First-principles data

W3MoSe8 in Imm2, -1.5% biaxial strain in the (010) plane by GFN1-xTB (tight binding) (remark: doubtful) → average electron effective mass 0.61 m0